DFT results

Ru2P (P-62m)
functional: SevenNet-l3i5 (machine-learned potential)
formation energy: -0.42 eV/atom

Mn2GaAlSn2 (P4mm), spins ferromagnetic
functional: DFT-PBEsol
remark: doubtful: it includes the strain energy of another functional's geometry
formation energy: -0.07 eV/atom

Ge2Sb4Se3Te5 (R3m, rhombohedral)
functional: rev-vdW-DF2
formation energy: -0.03 eV/atom

HoCrSi2O7 (Cmme, orthorhombic)
functional: PBE+U
formation energy: -3.16 eV/atom